Task: estimate the SOGGA result for TiRhZn (#99).
Answer: cell volume per atom 14.1 A^3/atom

Task: estimate the SOGGA11 result for RuRhCdSn (F-43m).
Answer: cell volume per atom 16.9 A^3/atom